Simulation summary

MgNb₂Ru₃ in P4/mmm, no. 123 by r2SCAN meta-GGA → resistivity × MFP, worst axis 50.9 ×10⁻¹⁶ Ω m²
HfZr₂NiRh₂Al₃ in Amm2, no. 38 by r2SCAN meta-GGA → CIE L* 81, redness (a*) -4, colour coordinate b* 4, chroma C* 6